1. LiInP [P3̄m1]: PBEsol+D3(BJ) energy of formation -0.42 eV per atom
2. Ru₂Si [P6̄2m]: GGA-PBEsol energy of formation -0.33 eV per atom
3. Ti₂Rh₂SbAs [P4̄m2]: HSE energy of formation -1.10 eV per atom
4. La₂Y₂Sn₂O [I4/mmm]: LDA energy of formation -1.55 eV per atom
5. Ca3PbF8 [Pm-3m]: optPBE-vdW energy of formation -3.74 eV per atom
6. Au2NiGa [P4/mmm]: r²SCAN energy of formation -0.07 eV per atom
7. MgBe₂F₆ [P3̄1m]: r²SCAN energy of formation -3.45 eV per atom
8. RbYSTe [R3m]: GGA-PBEsol energy of formation -1.63 eV per atom
9. TiHfCN [P4mm]: r²SCAN energy of formation -1.50 eV per atom
10. Cs2KIn2I5 [C2/m]: r²SCAN energy of formation -1.36 eV per atom
11. InAl₃N₃P [Pm]: GGA-PBEsol energy of formation -0.77 eV per atom
12. ZnAs2 [Pna21]: r²SCAN energy of formation -0.22 eV per atom [lab value: ZnAs2 (P21/c): formation enthalpy -7.6 kcal/mol (298 K)]